Simulation summary

r2SCAN with HSE06 band edges predicts that Zn on Ti's site in ZnTiF6 (R-3) (remark: further charges may be stable) has an E_ZPL (electron capture, initial charge -1) of 2.45 eV, a lattice reorganization energy λ (e⁻ capture, initial q = -1) of 1.12 eV, an avg. phonon energy (e⁻ capture at q = -1) of 67 meV, a lower bound on the Huang–Rhys factor S for electron capture in charge state -1 of 16.8, a configuration-coordinate crossing-point barrier for electron capture by the -1 charge state of 0.39 eV and a PL peak position for radiative electron capture by the -1 charge state of 1.32 eV.